Calculated properties

Within r²SCAN+rVV10, (tert-butylimido)tris(dimethylamido)tantalum adsorbed on a full inhibitor layer of butanethiol (bound by BuSH → C4H9* + S* + ½ H2; 2.7 per nm²) on bare W(110) (1.48 nm² cell) is found to have a shortest tantalum–hydrogen distance, from the molecule to an inhibitor of 3.18 Å, a vertical distance of the precursor's Ta above the undisturbed layer's highest heavy atom of 2.7 Å and a net Bader charge of the adsorbed molecule of 0.01 e.